DFT results

With r2SCAN+rVV10, we obtain for Cu3VP2 (space group P2_1, monoclinic) an E_form of -0.32 eV/atom.

Calculations on Sc2TlK3S6 (space group P-3m1, trigonal) with HSE06 yield an E_form of -1.50 eV/atom.